First-principles data

Q: What does PET-OMat-S (machine-learned potential) give for Ca2Rh2SiGeN2 in P4mm (1 + 1 superlattice)?
A: The bulk modulus B is 111 GPa.

Task: estimate the PBEsol result for Nb2Co3Ru in R-3m.
Answer: bulk modulus B 266 GPa

Q: What does MACE-MPA-0 (machine-learned potential) give for WNi3 in P4/mmm?
A: The bulk modulus B is 223 GPa.

Q: What does PBEsol give for ZnCdSe2 in R3m (2 + 2 superlattice)?
A: The bulk modulus B is 57 GPa.